First-principles data

## Q³ α-cristobalite SiO₂(101) surface (4.9 SiOH nm⁻²), band of the umbrella of CH3 bonded to O (3 modes per cell) at the reacting site after the step Hf-O-H* + Ti(OMe)4 → Hf-O-Ti(OMe)3* + MeOH (earlier: HfCl4 binds at O-H and loses Cl as HCl, then H2O replaces the grafted group's Cl with OH, releasing HCl (three times)), slab model with a cell area of 1.6 nm²
GGA-PBEsol results
remark: not checked against measurements; the product may have lower forms
out-of-plane IR intensity per cell: 1.7 km/mol